HfZr3Zn2 in P4mm, No. 99, in the HfZr3Cu2 lattice
functional: HSE06
remark: without LO-TO splitting
highest phonon wavenumber at q = 0 (without LO–TO splitting): 219 cm^-1

Cs2SnCl5I in I4mm, No. 107, in the Cs2GeCl5I lattice
functional: PBEsol
remark: without LO-TO splitting
highest phonon wavenumber at q = 0 (without LO–TO splitting): 293 cm^-1

GaAlSb2 in R3m, No. 160
functional: PET-OMat-S (machine-learned potential)
remark: without LO-TO splitting
highest phonon wavenumber at q = 0 (without LO–TO splitting): 316 cm^-1

TaNb3Ni2 in Fmm2, No. 42
functional: PBEsol
remark: without LO-TO splitting
highest phonon wavenumber at q = 0 (without LO–TO splitting): 326 cm^-1